{"compound": "W2B3", "space_group": "Pnma", "method": "r²SCAN", "computed band gap [eV]": 0.0}
{"compound": "Rb3GdSc2O6", "space_group": "P63/mcm", "method": "HSE06", "computed minimum direct band gap [eV]": 4.96, "computed band gap including spin-orbit coupling [eV]": 4.93}